Compound  Symmetry  Case  Theory  Calculated electronic band gap [eV]
CoNiIr₄Si₄  No. 164  1/1 superlattice  OFR2  0.00